Computed values

- alpha-gallium nitride: HSE06@PBE computed VBM–CBM gap 2.93 eV [experiment: band gap = 3.44 eV (wurtzite, 300 K)]